| Crystal | System | Functional | Remark | Result |
|---|---|---|---|---|
| third activated complex formed as the H₂PO₄⁻ ion breaks the Si–N bond of Si(OH)₃-N(SiH₃)₂ (a cluster mimicking silicon nitride) in aqueous solution | 3 further explicit waters, etchant at 1 mol/L, associative path; at this point: Si-N breaks | B3LYP-D4/C-PCM | - | length of the Si–N bond to the leaving group 2.361 Å; unsigned wavenumber of the imaginary mode 122 cm^-1 |
| the reaction IrH(PF3)* → IrH* + PF3* on Ir(111) | - | rev-vdW-DF2 | this method puts whole depositions too far uphill | surface reaction energy ΔE, each adsorbate in its own cell 0.03 eV |
| gaseous Bi(OMe)2 | name: dimethoxobismuth | binary-encounter-Bethe (BEB) theory on Hartree-Fock orbitals with an ωB97M-V threshold | not checked against measurements | electron collisional ionisation rate coefficient in a Maxwellian plasma with kT_e = 2 eV 5.5e-16 m³/s; electron collisional ionisation rate coefficient in a Maxwellian plasma with kT_e = 3 eV 3.3e-15 m³/s; electron collisional ionisation rate coefficient in a Maxwellian plasma with kT_e = 5 eV 1.8e-14 m³/s; electron collisional ionisation rate coefficient in a Maxwellian plasma with kT_e = 10 eV 9e-14 m³/s |
| nitrogen substituting for oxygen in amorphous indium gallium zinc oxide (In:Ga:Zn = 1:3:2) | O site with d(O–Ga) = 1.89 Å and d(O–Zn) = 1.99, 1.99, 2.00 Å in the defect-free cell, εF at CBM, μ = ½E(N₂) and ½E(O₂) | HISS | a learned potential made the glass; not checked against measurements, and a related check on crystals missed; one site in one model | charged-state formation energy (q = +1) 6.36 eV; charged-state formation energy (q = -1) 3.67 eV |
| Mg+Zr co-substituted AlN in the zinc blende structure (cation site fractions: Mg 4.17%, Zr 4.17%) | relaxed lattice parameters and positions (zero stress), one Al₄₄Mg₂Zr₂N₄₈ SQS, no configurational averaging | r2SCAN+rVV10 | - | mean Bader net atomic charge on aluminum 2.49 e; mean Bader net atomic charge on zirconium 2.27 e; mean Bader net atomic charge on magnesium 1.69 e; mean Bader net atomic charge on nitrogen -2.45 e |
| gaseous BH(CO) | name: carbonylhydridoboron | ωB97M-V//ωB97X-D3(BJ) | - | E(cation//cation) − E(cation//neutral) -0.20 eV; E(anion//anion) − E(anion//neutral) -0.08 eV |
| a-SiC:H with 42 at.% H (modeled as Si₄₀C₄₄H₆₀) | reaction Si-C + HF → Si-F + H-C of one molecule with one Si-C bond, at one 1.91 Å bond picked for a low product, with the attacked Si bonded to 1 H and 3 C, and the leaving C to 1 H and 3 Si at angles of 101°, 103° and 131° to the bond, with the molecule beside it, before it reacts | r2SCAN+rVV10 | the glass is a bond-switching model | Si–C distance (attacked atom to leaving atom) 1.92 Å; Si–F distance (attacked atom to the molecule's F) 3.79 Å; d(F_molecule–H_transferred) 0.96 Å; d(C_leaving–H_transferred) 4.26 Å |
| amorphous WO₃ with 4.1 OH/nm² (model of the native oxide on W) | HfCl4 adsorbed on a full inhibitor layer of acetic acid (bound by AcOH + OH* → C2H3O2* + H2O; 3.4 per nm²), less one molecule per cell,, 1.46 nm² of surface per supercell | HSE06-D3(BJ)//r2SCAN+rVV10 | not checked against measurements; a structure isn't fully relaxed; one patch of a glass that a learned potential made | molecular ΔE_ads (negative for binding) -1.51 eV |